{"compound": "orthorhombic NiCr2Mn2Ge4", "space_group": "Cmce", "method": "GGA-PBE", "largest on-site spin moment [μB]": 2.870}
{"compound": "trigonal ordered Ga0.5Al0.5N", "space_group": "P3m1", "method": "HSE06@PBE", "computed min. direct gap [eV]": 3.930}
{"compound": "orthorhombic In3AsSb2", "space_group": "Imm2", "system": "-0.75% uniaxial strain along [100]", "method": "GGA-PBEsol", "V/N [A^3/atom]": 32.3}
{"compound": "tetragonal RbLiGe2Cl6", "space_group": "P4/mmm", "system": "at 3 GPa", "method": "PW91", "electron effective mass m* [m_0]": 0.08}
{"compound": "Ga2Al3AsSb4", "space_group": "Imm2", "method": "rSCAN", "remark": "doubtful: it includes the strain energy of another functional's geometry", "formation energy per atom [eV atom⁻¹]": -0.29}
{"compound": "tetragonal TaHfC2", "space_group": "P4/mmm", "system": "on the lattice of TaNbC2", "method": "r²SCAN", "DOS within ~0.2 eV of EF [states/eV per atom]": 0.239, "Fermi-surface average of vF [10⁵ m/s]": 8.843}
{"compound": "trigonal ZnSiN2", "space_group": "P3m1", "system": "+3.6% biaxial strain in the (0001) plane, other dimensions held", "method": "LDA", "frequency of the lowest Γ-point optical mode (negative values denote imaginary frequencies) [1/cm]": 168.7}
{"compound": "rhombohedral Mo2Ta3N5", "space_group": "R-3m", "system": "at 20 GPa", "method": "r²SCAN+SOC", "remark": "doubtful", "DOS within ~0.2 eV of EF [states/eV per atom]": 0.457}